crystal; space group; case; theory; result
Ti2Si3As; I-4m2, no. 119; -; DFT (r2SCAN); "density 4.72 g/cm3; energy above the convex hull of competing phases 69 meV per atom; cohesive energy (E_coh) 4.93 eV atom⁻¹; total DOS at the Fermi energy 0.25 per eV per atom"
Sr3Fe2TiO8; P4/mmm, no. 123; -; r2SCAN+U; "density 5.16 g/cm3; energy above the convex hull of competing phases 25 meV per atom"
AuIn3As2Te2; P-4m2, no. 115; -; r2SCAN+rVV10; "density 6.46 g/cm3; energy above the convex hull of competing phases 34 meV per atom; cohesive energy (E_coh) 3.15 eV atom⁻¹; total DOS at the Fermi energy 0.01 per eV per atom"
Y5Al12GeN18; Pm; no spin; r2SCANh; density 4.15 g/cm3